| compound | symmetry | case | functional | result |
|---|---|---|---|---|
| Ge3SiO8 | P-421m | (1 1 0) surface plane | r2SCAN meta-GGA | ionisation energy 8.06 eV |
| Al4Ga2CoCa | P4/mmm | - | r2SCAN meta-GGA | bulk modulus B 87 GPa |